DFT results

rhombohedral MgPdF6 in No. 148 by DFT-HSE06 -> calculated Eg^dir 4.22 eV
CuNbS2 in P63mc by DFT-HSE06 -> calculated Eg^dir 1.43 eV